hexagonal Ru (P6_3/mmc), Cu_Ru–S_Ru defect pair, 96-site cell, d = 4.81 Å (sites 4.27 Å apart), no host neighbours in common by r2SCAN => closest S-Ru contact 2.30 Å, displacement of S from the ideal lattice site 0.51 Å